First-principles data

Compound; Case; Theory; Remark; Number of severed backbonds in the slab cell
initially bare Ge(100), with buckled dimers (p(2×2)), after adsorbing 7.8 H per nm²; 1.28 nm² cell; r2SCAN+rVV10; a rebuilt layer, which a real surface needn't reach; 1
H/Al(111) with 29.0 H atoms nm⁻² adsorbed on the originally clean surface; 0.83 nm² cell; r2SCAN+rVV10; a rebuilt layer, which a real surface needn't reach; 39
Si(111), H-capped at every top Si atom, with Cl in place of 2.6 H per nm²; 1.15 nm² cell; r2SCAN+rVV10; -; 0.0
S/Ru(0001) with 11.9 S atoms nm⁻² adsorbed on the originally clean surface; 0.76 nm² cell; r2SCAN+rVV10; a rebuilt layer, which a real surface needn't reach; 9
initially bare bixbyite In2O3(111), after replacing 6.8 O per nm² by S; 1.78 nm² cell; r2SCAN+rVV10; -; 0.0
4H-SiC(0001), with one H on each top Si atom, after adsorbing 6.1 HF per nm²; 0.98 nm² cell; r2SCAN+rVV10; "a rebuilt layer, which a real surface needn't reach; on the hexagonally stacked one of this polytype's two terraces"; 6
AlN(10-10), with one F on each top Al and one H on each top N, after replacing 6.5 N per nm² by 3 F each; 0.93 nm² cell; r2SCAN+rVV10; a rebuilt layer, which a real surface needn't reach; 6
S-substituted amorphous HfO2 (2.5 O/nm² replaced, initially bare surface); 1.20 nm² cell; r2SCAN+rVV10; "a rebuilt layer, which a real surface needn't reach; one patch of a glass that a learned potential made"; 4